DFT results

Calculations on Ni interstitial at the (111) coherent twin boundary in cubic Si (silicon) in Fd-3m (charge state 0, relative to its most stable bulk site) with PBEsol on rescaled r2SCAN geometries (VASP) (remark: not checked against measurements) yield a segregation energy at a site with 2 silicon neighbours, 0.0 Å from the fault centre of -0.381 eV.
Calculations on thallium occupying the silicon site at a fault with the (4,1) stacking sequence on the (0001) plane of hexagonal SiC (silicon carbide) in P6$_{3}$mc (4H crystal, Zhdanov numbers ordered toward the Si face, Q = -1, vs. the same defect on a hexagonal bulk site on the energetically favored side of the polar fault) with PBEsol on rescaled r2SCAN geometries (VASP) (remark: not checked against measurements; uncertain by about 0.005 eV from the potential step across the fault) yield a site energy at 0.3 Å from the fault center toward the cation face (cubic stacking) of 0.012 eV, a relative energy of the site in a cubic-stacked layer 2.2 Å from the fault centre towards the anion-terminated face of 0.083 eV and a segregation energy in a hexagonally stacked layer 2.8 Å from the fault centre towards the cation face of -0.070 eV.
With PBEsol on rescaled r2SCAN geometries (VASP), we obtain for Te solute atom at an Ge lattice site, coherent TB on (111), in cubic Ge (germanium) in Fd-3m (defect charge 0, its bulk site taken as zero) (remark: not checked against measurements; the reference site may not be converged; the charge may not stay on the guest; a lower structure may be missing) a segregation energy in a hexagonally stacked layer 1.2 Å from the fault centre of -0.112 eV and a site energy ΔE in a cubic (ABC) stacking environment, 2.1 Å from the central plane of the planar defect of -0.195 eV.
With r2SCAN (VASP), we obtain for aluminum on a gallium site at an antiphase domain boundary lying on (110) in cubic GaAs (gallium arsenide) in F-43m (after in-plane rigid-body translation from the ideal structure, charge state 0, relative to the same site in the bulk) (remark: not checked against measurements) a site energy at 0.9 Å from the fault center with 1 Ga and 3 As neighbors of 0.266 eV, a segregation energy at a site with 4 arsenic neighbours, 3.0 Å from the fault centre of 0.011 eV, a segregation energy at a site with 4 arsenic neighbours, 5.0 Å from the fault centre of 0.003 eV and a segregation energy at a site with 4 arsenic neighbours, 7.0 Å from the fault centre of 0.000 eV.